Computed values

According to revPBE, a sheet of HAlO2 (+1.2% uniaxial strain in its plane, at right angles to a shortest lattice vector) has an electron band mass of 0.55 mₑ.